First-principles data

r2SCAN ΔSCF gives the (O_{N}–Ca_{Al}) defect complex in wurtzite aluminium nitride (charge 0, atom: O with 3 Al at 1.86 to 1.88 Å and 1 Ca at 2.21 Å, part of the defect) (remark: such values missed their lab check) an O 1s core-level binding energy shift relative to substitutional O on the N site in charge state +1 of -1.08 eV, an initial-state term of ΔE_B(O 1s) (reference: O on the N site, defect charge +1) of -1.27 eV and a final-state screening term in ΔE_B(O 1s) relative to O_N(q = +1) of 0.19 eV.